Relaxed structures from a DFT study of these cases:
- interstitial N in Pt2Si (I4/mmm)
- off-center N on Si's site in Pt2Si (I4/mmm)
- the rearranged defect that began as N on Pt's site in Pt2Si (I4/mmm)
- interstitial N next to a vacancy of Si in Pt2Si (I4/mmm)

They can include metastable forms and reference structures, such as a clean host or a free molecule. Learned potentials proposed many of the starting structures, and made any amorphous part.

A periodic cell (NPt144Si71), relaxed in r2SCAN:
216
Lattice="11.8364 -11.8364 0 11.8364 11.8364 0 11.8364 0 11.9089" pbc="T T T"
Si 11.837 -7.939 0
Si 7.89 -3.947 0
Si 11.837 -3.944 0
Si 15.787 -3.939 0
N 23.122 -0.548 0
Si 3.898 0.001 0
Si 7.892 0.001 0
Si 11.838 0.001 0
Si 15.779 0 0
Si 19.741 -0.009 0
Si 11.837 3.942 0
Si 15.777 3.941 0
Si 19.722 3.935 0
Si 3.961 3.961 0
Si 7.897 3.951 0
Si 7.898 7.898 0
Si 11.827 7.904 0
Si 15.771 7.886 0
Pt 11.848 -9.857 1.498
Pt 9.856 -7.89 1.478
Pt 13.822 -7.881 1.475
Pt 7.886 -5.919 1.485
Pt 11.837 -5.926 1.475
Pt 15.79 -5.909 1.489
Pt 5.917 -3.95 1.485
Pt 9.864 -3.946 1.487
Pt 13.81 -3.943 1.487
Pt 17.759 -3.941 1.491
Pt 3.946 -1.98 1.478
Pt 7.89 -1.973 1.487
Pt 11.837 -1.972 1.492
Pt 15.782 -1.971 1.491
Pt 19.732 -1.969 1.492
Pt 1.979 0.012 1.498
Pt 5.911 0 1.475
Pt 9.864 0 1.492
Pt 13.808 0 1.494
Pt 17.755 -0.002 1.488
Pt 21.74 0.004 1.509
Pt 3.956 1.986 1.475
Pt 7.893 1.974 1.487
Pt 11.836 1.972 1.494
Pt 15.78 1.97 1.492
Pt 19.736 1.958 1.493
Pt 9.866 3.946 1.491
Pt 13.807 3.944 1.492
Pt 17.754 3.938 1.489
Pt 5.928 3.953 1.489
Pt 7.896 5.923 1.491
Pt 11.835 5.919 1.488
Pt 15.775 5.918 1.489
Pt 9.867 7.896 1.492
Pt 13.795 7.899 1.493
Pt 11.841 9.904 1.508
Si 13.8 -9.873 2.944
Si 9.864 -5.92 2.967
Si 13.81 -5.916 2.968
Si 17.759 -5.914 2.979
Si 5.916 -1.973 2.967
Si 9.863 -1.973 2.978
Si 13.811 -1.972 2.981
Si 17.755 -1.97 2.981
Si 21.698 -1.975 2.99
Si 5.92 1.974 2.968
Si 9.865 1.975 2.981
Si 13.81 1.973 2.985
Si 17.752 1.967 2.98
Si 21.726 1.975 2.963
Si 9.866 5.919 2.981
Si 13.804 5.916 2.98
Si 17.751 5.915 2.975
Si 13.812 9.89 2.962
Pt 15.777 -9.864 4.444
Pt 13.808 -7.896 4.444
Pt 17.755 -7.891 4.464
Pt 11.837 -5.919 4.451
Pt 15.781 -5.918 4.464
Pt 19.727 -5.919 4.47
Pt 9.863 -3.948 4.463
Pt 13.811 -3.946 4.466
Pt 17.753 -3.946 4.47
Pt 21.698 -3.949 4.474
Pt 7.889 -1.974 4.463
Pt 11.836 -1.974 4.47
Pt 15.782 -1.971 4.475
Pt 19.724 -1.975 4.474
Pt 23.675 -1.981 4.471
Pt 5.917 0.001 4.451
Pt 9.862 0 4.47
Pt 13.81 0 4.475
Pt 17.754 0.001 4.473
Pt 21.692 0.002 4.471
Pt 25.642 0.002 4.465
Pt 7.89 1.975 4.466
Pt 11.836 1.973 4.475
Pt 15.781 1.972 4.478
Pt 19.729 1.975 4.461
Pt 23.675 1.969 4.465
Pt 9.865 3.946 4.475
Pt 13.809 3.945 4.478
Pt 17.752 3.944 4.466
Pt 21.701 3.943 4.454
Pt 11.838 5.918 4.472
Pt 15.78 5.915 4.466
Pt 19.726 5.915 4.459
Pt 13.811 7.893 4.461
Pt 17.752 7.89 4.459
Pt 15.78 9.864 4.454
Si 15.779 -7.894 5.943
Si 7.884 0.003 5.95
Si 23.669 -0.003 5.949
Si 27.62 0.002 5.942
Si 23.675 3.947 5.942
Si 19.723 7.886 5.947
Si 19.726 -7.892 5.959
Si 11.84 -3.952 5.95
Si 19.723 -3.95 5.962
Si 23.676 -3.952 5.959
Si 15.78 -3.946 5.959
Si 11.833 -0.003 5.96
Si 15.784 0.002 5.967
Si 19.72 0.003 5.959
Si 11.838 3.947 5.967
Si 15.779 3.943 5.965
Si 19.726 3.944 5.95
Si 15.78 7.89 5.95
Pt 19.729 -9.862 7.448
Pt 17.752 -7.892 7.443
Pt 15.78 -5.921 7.443
Pt 13.811 -3.944 7.448
Pt 21.699 -3.948 7.446
Pt 25.647 -3.946 7.443
Pt 11.838 -1.981 7.438
Pt 19.725 -1.974 7.446
Pt 23.672 -1.974 7.439
Pt 27.619 -1.971 7.434
Pt 9.856 0.002 7.438
Pt 13.805 0.002 7.444
Pt 21.699 0 7.439
Pt 25.646 0 7.434
Pt 29.591 0.001 7.436
Pt 11.839 1.969 7.444
Pt 19.727 1.975 7.443
Pt 23.673 1.973 7.434
Pt 27.618 1.972 7.431
Pt 17.755 3.945 7.445
Pt 21.701 3.946 7.434
Pt 25.645 3.945 7.431
Pt 15.781 5.918 7.445
Pt 19.727 5.917 7.439
Pt 23.674 5.918 7.437
Pt 17.753 7.891 7.438
Pt 21.698 7.887 7.435
Pt 19.724 9.861 7.435
Pt 21.701 -7.893 7.455
Pt 19.726 -5.921 7.45
Pt 23.674 -5.919 7.458
Pt 17.752 -3.946 7.45
Pt 15.78 -1.972 7.455
Pt 17.753 0.001 7.458
Pt 15.777 1.972 7.465
Pt 13.808 3.94 7.465
Si 21.726 -9.861 8.946
Si 17.751 -5.921 8.934
Si 21.7 -5.92 8.942
Si 25.646 -5.916 8.94
Si 17.753 -1.973 8.942
Si 21.7 -1.973 8.931
Si 25.648 -1.972 8.928
Si 29.591 -1.97 8.928
Si 13.812 -1.946 8.946
Si 17.757 1.974 8.94
Si 21.701 1.975 8.928
Si 25.646 1.973 8.924
Si 29.589 1.967 8.929
Si 17.759 5.923 8.93
Si 21.703 5.919 8.928
Si 25.64 5.916 8.929
Si 21.698 9.861 8.919
Si 13.8 1.963 8.965
Pt 23.685 -9.857 10.411
Pt 21.693 -7.89 10.431
Pt 25.658 -7.881 10.434
Pt 19.723 -5.919 10.424
Pt 23.673 -5.926 10.434
Pt 27.626 -5.909 10.419
Pt 17.753 -3.95 10.424
Pt 21.7 -3.946 10.422
Pt 25.646 -3.943 10.422
Pt 29.595 -3.941 10.418
Pt 15.783 -1.98 10.431
Pt 19.727 -1.973 10.422
Pt 23.673 -1.972 10.417
Pt 27.619 -1.971 10.417
Pt 31.569 -1.969 10.417
Pt 13.816 0.012 10.411
Pt 17.747 0 10.434
Pt 21.7 0 10.417
Pt 25.644 0 10.415
Pt 29.592 -0.002 10.421
Pt 33.577 0.004 10.4
Pt 15.792 1.986 10.434
Pt 19.729 1.974 10.422
Pt 23.673 1.972 10.415
Pt 27.616 1.97 10.417
Pt 31.572 1.958 10.416
Pt 21.702 3.946 10.417
Pt 25.643 3.944 10.417
Pt 29.591 3.938 10.42
Pt 17.764 3.953 10.419
Pt 19.732 5.923 10.418
Pt 23.671 5.919 10.421
Pt 27.611 5.918 10.42
Pt 21.703 7.896 10.417
Pt 25.631 7.899 10.416
Pt 23.677 9.904 10.401

A periodic cell (NPt143Si72), relaxed in r2SCAN:
216
Lattice="11.8364 -11.8364 0 11.8364 11.8364 0 11.8364 0 11.9089" pbc="T T T"
Si 7.89 -3.949 0.001
Si 11.838 -3.942 0.001
Si 3.902 0 0.006
Si 7.889 0 0
Si 11.842 0 0.001
Si 15.768 0 0.011
Si 7.89 3.949 0.001
Si 11.838 3.942 0.001
Si 19.737 0 0.175
Pt 11.841 -9.88 1.461
Pt 9.86 -7.889 1.478
Pt 13.808 -7.887 1.47
Pt 7.888 -5.928 1.478
Pt 11.835 -5.922 1.477
Pt 15.781 -5.912 1.488
Pt 5.921 -3.953 1.484
Pt 9.863 -3.948 1.485
Pt 13.809 -3.943 1.49
Pt 17.751 -3.942 1.491
Pt 3.947 -1.982 1.472
Pt 7.892 -1.973 1.491
Pt 11.837 -1.973 1.498
Pt 15.777 -1.972 1.502
Pt 19.731 -1.984 1.528
Pt 1.949 0 1.458
Pt 5.911 0 1.474
Pt 9.865 0 1.485
Pt 13.805 0 1.503
Pt 17.738 0 1.536
Pt 3.947 1.982 1.472
Pt 7.892 1.973 1.491
Pt 11.837 1.973 1.498
Pt 15.777 1.972 1.502
Pt 19.731 1.984 1.528
Pt 9.863 3.948 1.485
Pt 13.809 3.943 1.49
Pt 17.751 3.942 1.491
Pt 5.921 3.953 1.484
Pt 7.888 5.928 1.478
Pt 11.835 5.922 1.477
Pt 15.781 5.912 1.488
Pt 9.86 7.889 1.478
Pt 13.808 7.887 1.47
Pt 11.841 9.88 1.461
Pt 21.779 0 1.653
Si 13.788 -9.88 2.925
Si 13.788 9.88 2.925
Si 9.862 -5.92 2.969
Si 13.806 -5.916 2.97
Si 17.755 -5.913 2.975
Si 5.916 -1.974 2.964
Si 9.868 -1.981 2.976
Si 13.809 -1.974 2.992
Si 17.742 -1.985 3.004
Si 21.721 -2.007 2.996
Si 5.916 1.974 2.964
Si 9.868 1.981 2.976
Si 13.809 1.974 2.992
Si 17.742 1.985 3.004
Si 21.721 2.007 2.996
Si 9.862 5.92 2.969
Si 13.806 5.916 2.97
Si 17.755 5.913 2.975
Pt 15.772 -9.865 4.431
Pt 13.808 -7.896 4.438
Pt 5.917 0 4.447
Pt 9.868 0 4.448
Pt 25.64 0 4.435
Pt 13.808 7.896 4.438
Pt 15.772 9.865 4.431
Pt 17.751 -7.892 4.455
Pt 11.838 -5.916 4.46
Pt 15.779 -5.919 4.464
Pt 19.727 -5.922 4.464
Pt 17.751 -3.952 4.482
Pt 21.7 -3.955 4.474
Pt 9.866 -3.948 4.465
Pt 13.811 -3.948 4.475
Pt 7.891 -1.973 4.463
Pt 11.837 -1.974 4.483
Pt 15.778 -1.974 4.494
Pt 19.726 -1.978 4.488
Pt 23.677 -1.974 4.452
Pt 13.811 0 4.487
Pt 17.751 0 4.489
Pt 21.691 0 4.528
Pt 7.891 1.973 4.463
Pt 11.837 1.974 4.483
Pt 15.778 1.974 4.494
Pt 19.726 1.978 4.488
Pt 23.677 1.974 4.452
Pt 9.866 3.948 4.465
Pt 13.811 3.948 4.475
Pt 17.751 3.952 4.482
Pt 21.7 3.955 4.474
Pt 11.838 5.916 4.46
Pt 15.779 5.919 4.464
Pt 19.727 5.922 4.464
Pt 17.751 7.892 4.455
Si 15.775 -7.896 5.938
Si 23.681 -3.95 5.947
Si 7.896 0 5.944
Si 23.686 0 5.949
Si 27.615 0 5.927
Si 23.681 3.95 5.947
Si 15.775 7.896 5.938
Si 19.725 -7.894 5.951
Si 11.846 -3.951 5.962
Si 15.777 -3.95 5.972
Si 19.726 -3.955 5.964
Si 11.842 0 5.964
Si 15.777 0 5.984
Si 19.715 0 5.977
Si 11.846 3.951 5.962
Si 15.777 3.95 5.972
Si 19.726 3.955 5.964
Si 19.725 7.894 5.951
Pt 19.733 -9.871 7.429
Pt 17.751 -7.899 7.43
Pt 21.706 -7.89 7.438
Pt 15.781 -5.926 7.446
Pt 19.728 -5.927 7.448
Pt 21.702 -3.952 7.448
Pt 25.648 -3.944 7.435
Pt 23.674 -1.975 7.429
Pt 27.615 -1.968 7.422
Pt 9.876 0 7.434
Pt 25.646 0 7.426
Pt 29.591 0 7.431
Pt 23.674 1.975 7.429
Pt 27.615 1.968 7.422
Pt 25.648 3.944 7.435
Pt 21.702 3.952 7.448
Pt 15.781 5.926 7.446
Pt 19.728 5.927 7.448
Pt 17.751 7.899 7.43
Pt 21.706 7.89 7.438
Pt 19.733 9.871 7.429
Pt 23.677 -5.916 7.451
Pt 17.753 -3.952 7.456
Pt 13.812 -3.946 7.467
Pt 11.855 -1.975 7.45
Pt 15.777 -1.976 7.477
Pt 19.726 -1.977 7.452
Pt 13.812 0 7.475
Pt 17.751 0 7.463
Pt 21.703 0 7.452
Pt 11.855 1.975 7.45
Pt 15.777 1.976 7.477
Pt 19.726 1.977 7.452
Pt 13.812 3.946 7.467
Pt 17.753 3.952 7.456
Pt 23.677 5.916 7.451
Si 21.728 -9.866 8.91
Si 17.758 -5.934 8.933
Si 21.7 -5.927 8.939
Si 25.649 -5.912 8.941
Si 17.753 -1.976 8.945
Si 21.707 -1.98 8.932
Si 25.644 -1.972 8.923
Si 29.581 -1.957 8.919
Si 17.753 1.976 8.945
Si 21.707 1.98 8.932
Si 25.644 1.972 8.923
Si 29.581 1.957 8.919
Si 17.758 5.934 8.933
Si 21.7 5.927 8.939
Si 25.649 5.912 8.941
Si 21.728 9.866 8.91
Si 13.797 -1.956 8.979
Si 13.797 1.956 8.979
Pt 23.623 -9.917 10.447
Pt 21.69 -7.901 10.419
Pt 25.644 -7.889 10.421
Pt 19.727 -5.924 10.424
Pt 23.668 -5.925 10.427
Pt 27.632 -5.898 10.421
Pt 17.756 -3.952 10.422
Pt 21.7 -3.948 10.423
Pt 25.641 -3.945 10.421
Pt 29.612 -3.92 10.409
Pt 15.779 -1.974 10.439
Pt 19.728 -1.973 10.423
Pt 23.674 -1.972 10.418
Pt 27.607 -1.976 10.419
Pt 31.553 -1.927 10.368
Pt 17.746 0 10.431
Pt 21.701 0 10.415
Pt 25.644 0 10.415
Pt 29.554 0 10.449
Pt 31.553 1.927 10.368
Pt 15.779 1.974 10.439
Pt 19.728 1.973 10.423
Pt 23.674 1.972 10.418
Pt 27.607 1.976 10.419
Pt 21.7 3.948 10.423
Pt 25.641 3.945 10.421
Pt 29.612 3.92 10.409
Pt 17.756 3.952 10.422
Pt 19.727 5.924 10.424
Pt 23.668 5.925 10.427
Pt 27.632 5.898 10.421
Pt 21.69 7.901 10.419
Pt 25.644 7.889 10.421
Pt 23.623 9.917 10.447
Pt 13.774 0 10.463
N 32.655 0 10.721
Si 34.38 0 11.282
Si 23.669 -7.924 11.903
Si 27.621 -7.874 11.904
Si 27.626 -3.935 11.906
Si 31.565 -3.902 11.892
Si 27.626 3.935 11.906
Si 31.565 3.902 11.892
Si 23.669 7.924 11.903
Si 27.621 7.874 11.904

A periodic cell (NPt143Si72), relaxed in r2SCAN:
216
Lattice="11.8364 -11.8364 0 11.8364 11.8364 0 11.8364 0 11.9089" pbc="T T T"
Si 11.82 -7.879 0.005
Si 7.881 -7.831 0.032
Si 3.948 -3.942 0.006
Si 7.883 -3.928 0.001
Si 19.733 -3.938 0.001
Si 3.94 -0.003 -0.001
Si 7.884 -0.002 0.002
Si 15.832 0.009 0.002
Si 3.939 3.934 0.001
Si 7.892 3.937 0.001
Si 11.841 3.941 0.001
Si 15.778 3.962 0.01
Si 11.837 11.795 0.038
Pt 19.745 1.922 1.4
Pt 11.836 -9.86 1.5
Pt 9.86 -7.884 1.477
Pt 13.805 -7.886 1.488
Pt 7.89 -5.895 1.511
Pt 11.834 -5.908 1.491
Pt 15.783 -5.919 1.484
Pt 5.916 -3.94 1.504
Pt 9.863 -3.937 1.486
Pt 13.81 -3.945 1.485
Pt 17.761 -3.946 1.471
Pt 3.947 -1.973 1.496
Pt 7.886 -1.968 1.502
Pt 11.839 -1.968 1.49
Pt 15.784 -1.977 1.472
Pt 19.735 -1.957 1.458
Pt 1.976 -0.008 1.508
Pt 5.913 -0.001 1.492
Pt 9.865 0 1.482
Pt 13.823 0.003 1.473
Pt 17.777 -0.004 1.47
Pt 21.723 -0.03 1.526
Pt 3.94 1.969 1.49
Pt 7.889 1.97 1.502
Pt 11.841 1.972 1.495
Pt 15.789 1.981 1.482
Pt 5.915 3.94 1.488
Pt 9.866 3.942 1.489
Pt 13.812 3.947 1.496
Pt 17.767 3.944 1.501
Pt 7.893 5.912 1.48
Pt 11.844 5.912 1.487
Pt 15.789 5.919 1.506
Pt 9.871 7.873 1.478
Pt 13.818 7.881 1.496
Pt 11.85 9.833 1.515
Si 17.771 -1.962 2.934
Si 17.783 1.953 2.934
Si 21.667 1.978 2.949
Si 13.808 -9.861 2.98
Si 9.865 -5.909 2.985
Si 13.807 -5.914 2.977
Si 17.756 -5.922 2.968
Si 5.914 -1.976 2.994
Si 9.861 -1.987 2.978
Si 13.813 -1.974 2.968
Si 21.685 -2.008 2.972
Si 5.911 1.97 2.982
Si 9.867 1.984 2.976
Si 13.815 1.975 2.975
Si 9.87 5.907 2.977
Si 13.812 5.912 2.99
Si 17.754 5.923 2.997
Si 13.821 9.85 2.992
Pt 17.756 -3.944 4.438
Pt 15.792 -1.972 4.441
Pt 19.726 -1.976 4.436
Pt 9.864 0.001 4.413
Pt 13.82 -0.001 4.448
Pt 17.76 -0.002 4.44
Pt 15.795 1.97 4.45
Pt 19.726 1.974 4.437
Pt 23.665 1.974 4.446
Pt 15.778 -9.865 4.474
Pt 13.808 -7.888 4.463
Pt 17.753 -7.891 4.466
Pt 11.836 -5.913 4.473
Pt 15.783 -5.917 4.458
Pt 19.727 -5.923 4.458
Pt 21.702 -3.957 4.463
Pt 9.862 -3.944 4.488
Pt 13.81 -3.943 4.466
Pt 7.888 -1.976 4.487
Pt 11.84 -1.975 4.466
Pt 23.672 -1.98 4.465
Pt 5.91 -0.001 4.477
Pt 21.703 -0.003 4.46
Pt 25.648 -0.002 4.474
Pt 7.887 1.975 4.471
Pt 11.841 1.973 4.478
Pt 9.865 3.94 4.487
Pt 13.812 3.939 4.48
Pt 17.757 3.939 4.462
Pt 21.697 3.946 4.453
Pt 11.838 5.908 4.478
Pt 15.784 5.913 4.488
Pt 19.727 5.923 4.486
Pt 13.813 7.883 4.481
Pt 17.755 7.889 4.498
Pt 15.781 9.859 4.491
Si 15.784 -3.937 5.942
Si 19.721 -3.946 5.938
Si 7.867 -0.008 5.945
Si 11.867 -0.008 5.934
Si 15.783 0 5.943
Si 19.72 0.002 5.935
Si 23.68 0.001 5.948
Si 23.67 3.947 5.948
Si 15.782 -7.889 5.954
Si 19.73 -7.885 5.964
Si 23.676 -3.951 5.958
Si 11.834 -3.939 5.971
Si 27.623 -0.005 5.976
Si 11.832 3.935 5.978
Si 15.782 3.93 5.961
Si 19.726 3.941 5.951
Si 15.786 7.892 5.982
Si 19.728 7.897 5.989
Pt 9.867 -0.073 7.321
Pt 19.713 -9.882 7.433
Pt 17.751 -7.889 7.443
Pt 15.779 -5.913 7.432
Pt 19.726 -5.917 7.442
Pt 13.813 -3.943 7.446
Pt 17.753 -3.941 7.426
Pt 21.697 -3.942 7.433
Pt 15.779 -1.971 7.437
Pt 19.725 -1.97 7.419
Pt 23.674 -1.971 7.436
Pt 17.753 0.001 7.426
Pt 21.699 0.001 7.423
Pt 19.727 1.97 7.432
Pt 23.673 1.974 7.427
Pt 17.753 3.939 7.443
Pt 21.699 3.947 7.437
Pt 25.644 3.948 7.439
Pt 23.671 5.921 7.448
Pt 21.694 -7.918 7.476
Pt 23.666 -5.925 7.453
Pt 25.644 -3.948 7.456
Pt 11.845 -1.98 7.456
Pt 27.624 -1.972 7.481
Pt 13.813 -0.007 7.45
Pt 25.646 0.002 7.452
Pt 29.588 -0.003 7.482
Pt 11.826 1.943 7.473
Pt 15.771 1.965 7.451
Pt 27.616 1.975 7.454
Pt 13.801 3.93 7.46
Pt 15.778 5.909 7.455
Pt 19.726 5.917 7.458
Pt 17.752 7.895 7.481
Pt 21.699 7.909 7.482
Pt 19.718 9.863 7.478
Si 21.675 -10.042 8.844
Si 17.74 -5.901 8.925
Si 21.694 -5.902 8.927
Si 25.641 -5.929 8.939
Si 17.754 -1.968 8.92
Si 21.695 -1.969 8.922
Si 25.647 -1.966 8.94
Si 17.755 1.967 8.927
Si 21.698 1.974 8.923
Si 25.643 1.976 8.934
Si 29.571 1.977 8.95
Si 17.748 5.905 8.941
Si 21.703 5.921 8.937
Si 25.649 5.919 8.929
Si 13.794 -1.976 8.951
Si 29.614 -1.948 8.994
Si 13.768 1.952 8.966
Si 21.706 9.949 8.989
N 21.475 -10.89 10.336
Pt 25.622 -7.915 10.431
Pt 21.702 -7.816 10.408
Pt 19.708 -5.886 10.419
Pt 23.689 -5.898 10.423
Pt 27.599 -5.94 10.424
Pt 29.584 -3.965 10.427
Pt 17.743 -3.927 10.417
Pt 21.701 -3.936 10.415
Pt 25.656 -3.934 10.42
Pt 15.775 -1.965 10.418
Pt 19.725 -1.966 10.414
Pt 23.675 -1.965 10.415
Pt 27.64 -1.956 10.437
Pt 13.789 -0.001 10.436
Pt 17.753 0.001 10.414
Pt 21.699 0.002 10.416
Pt 25.658 0.004 10.427
Pt 15.775 1.966 10.419
Pt 19.727 1.971 10.424
Pt 23.673 1.971 10.415
Pt 27.624 1.973 10.435
Pt 31.501 2.182 10.391
Pt 17.752 3.937 10.423
Pt 21.702 3.942 10.418
Pt 25.648 3.944 10.42
Pt 29.547 3.997 10.424
Pt 19.731 5.915 10.424
Pt 23.677 5.915 10.42
Pt 27.611 5.929 10.423
Pt 21.71 7.892 10.427
Pt 25.657 7.881 10.424
Pt 23.651 9.889 10.437
Pt 23.608 -9.874 10.49
Pt 31.606 -1.957 10.454
Pt 29.68 0.032 10.484
Si 32.257 0.079 11.454
Si 27.618 -3.953 11.904
Si 23.674 -3.933 11.906
Si 23.68 0.004 11.906
Si 23.687 7.895 11.899

A periodic cell (NPt143Si72), relaxed in r2SCAN:
216
Lattice="11.8364 -11.8364 0 11.8364 11.8364 0 11.8364 0 11.9089" pbc="T T T"
Si 15.802 -7.868 0.01
Si 11.859 -7.838 0.008
Si 3.949 -3.951 -0.001
Si 11.842 -3.933 0.001
Si 15.783 -3.941 0.007
Si 3.928 0.005 0.001
Si 7.889 0.004 0.004
Si 11.84 -0.002 0.009
Si 15.779 -0.006 0
Si 7.89 3.939 0.008
Si 11.831 3.937 0.004
Si 15.769 3.943 0.002
Pt 11.824 -9.895 1.426
Pt 9.871 -7.888 1.447
Pt 1.942 -0.002 1.442
Pt 11.814 9.886 1.421
Pt 13.808 -7.888 1.495
Pt 7.896 -5.918 1.468
Pt 11.84 -5.901 1.496
Pt 15.784 -5.913 1.507
Pt 5.92 -3.945 1.485
Pt 9.865 -3.94 1.486
Pt 13.812 -3.938 1.504
Pt 17.755 -3.95 1.493
Pt 3.941 -1.973 1.473
Pt 7.891 -1.971 1.498
Pt 11.839 -1.97 1.514
Pt 15.783 -1.97 1.494
Pt 19.721 -1.986 1.483
Pt 5.913 0.002 1.488
Pt 9.862 0.001 1.496
Pt 13.81 -0.001 1.503
Pt 17.768 -0.003 1.465
Pt 21.664 -0.02 1.547
Pt 3.944 1.977 1.483
Pt 7.89 1.971 1.509
Pt 11.834 1.97 1.504
Pt 15.781 1.969 1.486
Pt 19.736 1.974 1.46
Pt 5.92 3.945 1.507
Pt 9.86 3.941 1.504
Pt 13.805 3.939 1.496
Pt 17.761 3.946 1.464
Pt 7.888 5.914 1.496
Pt 11.829 5.911 1.492
Pt 15.776 5.918 1.484
Pt 9.857 7.876 1.48
Pt 13.795 7.894 1.47
Si 13.793 -9.878 2.938
Si 21.723 1.98 2.949
Si 13.788 9.874 2.928
Si 9.862 -5.916 2.967
Si 13.811 -5.912 2.989
Si 17.76 -5.922 2.994
Si 5.916 -1.973 2.974
Si 9.867 -1.982 2.989
Si 13.81 -1.97 3
Si 17.756 -1.973 2.971
Si 21.704 -2 2.97
Si 5.919 1.974 2.989
Si 9.86 1.982 2.995
Si 13.807 1.969 2.99
Si 17.761 1.969 2.951
Si 9.857 5.906 2.99
Si 13.8 5.914 2.973
Si 17.759 5.917 2.962
Pt 23.671 -1.978 4.426
Pt 9.862 0.001 4.447
Pt 25.638 -0.003 4.426
Pt 19.734 1.973 4.427
Pt 23.675 1.973 4.441
Pt 17.757 3.945 4.441
Pt 21.703 3.947 4.437
Pt 15.781 5.918 4.45
Pt 13.804 7.891 4.439
Pt 15.769 9.862 4.439
Pt 15.771 -9.867 4.454
Pt 13.807 -7.895 4.458
Pt 17.755 -7.896 4.493
Pt 11.835 -5.912 4.472
Pt 15.781 -5.919 4.482
Pt 19.726 -5.931 4.493
Pt 21.698 -3.955 4.467
Pt 9.864 -3.945 4.479
Pt 13.809 -3.943 4.491
Pt 17.754 -3.947 4.472
Pt 7.887 -1.971 4.476
Pt 11.837 -1.966 4.505
Pt 15.786 -1.972 4.477
Pt 19.729 -1.976 4.456
Pt 5.908 -0.002 4.465
Pt 13.81 0.003 4.495
Pt 17.755 0.001 4.453
Pt 21.701 -0.001 4.485
Pt 7.886 1.971 4.506
Pt 11.837 1.975 4.491
Pt 15.788 1.972 4.46
Pt 9.86 3.938 4.506
Pt 13.805 3.944 4.474
Pt 11.833 5.907 4.478
Pt 19.728 5.923 4.455
Pt 17.753 7.89 4.46
Si 23.674 -3.945 5.943
Si 19.718 0.003 5.943
Si 23.682 -0.004 5.937
Si 27.606 -0.007 5.942
Si 15.788 3.947 5.943
Si 19.73 3.946 5.932
Si 23.669 3.944 5.941
Si 15.778 7.896 5.938
Si 15.778 -7.9 5.958
Si 19.737 -7.912 6.004
Si 11.832 -3.939 5.981
Si 15.781 -3.941 5.97
Si 19.727 -3.947 5.958
Si 7.864 0.004 5.961
Si 11.844 0.023 5.983
Si 15.784 -0.002 5.965
Si 11.822 3.93 5.994
Si 19.727 7.892 5.961
Pt 15.781 -5.924 7.448
Pt 23.677 -5.92 7.449
Pt 21.702 -3.951 7.443
Pt 17.755 -3.944 7.447
Pt 25.646 -3.943 7.425
Pt 19.729 -1.972 7.434
Pt 23.671 -1.974 7.423
Pt 27.614 -1.975 7.436
Pt 9.844 -0.036 7.385
Pt 17.76 0.002 7.445
Pt 21.701 -0.001 7.436
Pt 25.641 -0.003 7.428
Pt 15.799 1.977 7.436
Pt 19.73 1.975 7.417
Pt 23.67 1.97 7.428
Pt 27.611 1.966 7.44
Pt 13.812 3.945 7.436
Pt 17.762 3.949 7.428
Pt 21.699 3.946 7.428
Pt 25.639 3.941 7.436
Pt 15.787 5.92 7.424
Pt 19.73 5.919 7.437
Pt 23.669 5.918 7.445
Pt 17.75 7.891 7.439
Pt 19.714 9.857 7.449
Pt 19.749 -9.886 7.511
Pt 17.757 -7.905 7.461
Pt 21.698 -7.921 7.49
Pt 19.727 -5.922 7.459
Pt 13.809 -3.939 7.467
Pt 11.838 -1.964 7.472
Pt 15.782 -1.968 7.464
Pt 13.812 0.007 7.484
Pt 29.576 -0.006 7.452
Pt 11.805 1.961 7.506
Pt 21.697 7.904 7.467
Si 17.749 -5.914 8.932
Si 21.705 -5.936 8.931
Si 25.668 -5.898 8.921
Si 17.762 -1.969 8.936
Si 21.704 -1.975 8.927
Si 25.639 -1.973 8.924
Si 29.597 -1.981 8.943
Si 13.862 1.995 8.924
Si 17.767 1.978 8.93
Si 21.698 1.976 8.923
Si 25.637 1.967 8.927
Si 29.58 1.966 8.94
Si 17.759 5.919 8.925
Si 21.694 5.915 8.932
Si 25.643 5.906 8.929
Si 13.808 -1.96 8.968
Si 21.687 9.928 8.97
Si 21.686 -10.222 9.158
N 22.37 -11.167 10.42
Pt 23.852 -9.684 10.42
Pt 21.707 -7.918 10.381
Pt 25.723 -7.814 10.42
Pt 19.726 -5.917 10.411
Pt 23.678 -5.905 10.411
Pt 27.644 -5.892 10.42
Pt 17.756 -3.944 10.42
Pt 21.7 -3.946 10.414
Pt 25.648 -3.938 10.42
Pt 29.589 -3.947 10.42
Pt 15.783 -1.974 10.429
Pt 19.73 -1.97 10.42
Pt 23.671 -1.97 10.423
Pt 27.615 -1.975 10.418
Pt 31.589 -1.948 10.42
Pt 17.754 0 10.427
Pt 21.701 0.001 10.42
Pt 25.641 -0.003 10.42
Pt 29.584 -0.014 10.423
Pt 15.795 1.978 10.43
Pt 19.73 1.971 10.418
Pt 23.67 1.97 10.42
Pt 27.613 1.968 10.421
Pt 31.505 1.961 10.444
Pt 17.762 3.948 10.42
Pt 21.697 3.941 10.42
Pt 25.641 3.941 10.42
Pt 29.559 3.969 10.418
Pt 19.725 5.915 10.423
Pt 23.668 5.913 10.42
Pt 27.615 5.915 10.42
Pt 21.686 7.884 10.418
Pt 25.669 7.859 10.422
Pt 23.661 9.805 10.396
Pt 13.782 0.007 10.46
Si 35.151 -0.014 11.683
Si 19.74 -7.892 11.873
Si 19.731 -3.938 11.905
Si 31.556 -3.94 11.898
Si 31.628 -0.013 11.87
Si 23.666 7.88 11.9
